Calculated properties

Formula  System  Method  Remark  Isotropic ¹³C hyperfine coupling a [MHz]  Axial ¹³C hyperfine coupling b (A∥ = a + 2b) [MHz]  Net spin on the atom (in its Voronoi cell) [electrons]
4H-silicon carbide  pair made of phosphorus replacing silicon and an interstitial fluorine atom (P_Si–F_i), 4H polytype, charge +1, spin 1/2, on the quasi-cubic site of Si, about C1 symmetry, nucleus: C with 4 Si at 1.87 to 1.89 Å, 2.68 Å from the atom with the most spin  DD-PBE0 on HSE06 geometries  this charge is never the stable one  36.6  6.21  0.061